Computed values

formula  case  theory  remark  result
WF6 on monoclinic HfO2(001) after fluorination to 7.6 bridging F per square nanometre  coverage 0.95 per nm², intact  rev-vdW-DF2//r2SCAN+rVV10  not checked against measurements; one of several forms of this termination; the surface is metastable, as it has a lower form  adsorption energy (negative if bound) -0.94 eV
SiF4 on a (2×2)-O overlayer at hcp hollows on Ru(0001), θ_O = 1/4 ML  coverage 0.99 per nm², intact  rev-vdW-DF2  not checked against measurements  adsorption energy (negative if bound) -0.28 eV
SiH2Cl2 adsorbed on the Mo(321) surface  -  r2SCAN+rVV10//rev-vdW-DF2  the same calculation in rev-vdW-DF2 missed its lab check; some starts fell apart, so it may be short-lived  adsorption energy (negative if bound) -0.97 eV; formation energy (against HCl(g), SiH4(g) and H2(g)) -2.63 eV
bis(N,N'-diisopropylacetamidinato)manganese adsorbed on α-cristobalite SiO2(101) with 4.9 single silanols per nm²  coverage 0.61 per nm², intact  RPBE-D3//r2SCAN+rVV10  the same calculation in r2SCAN+rVV10 missed its lab check; at best metastable, as a reacted form is lower in r2SCAN+rVV10  adsorption energy (negative if bound) -1.11 eV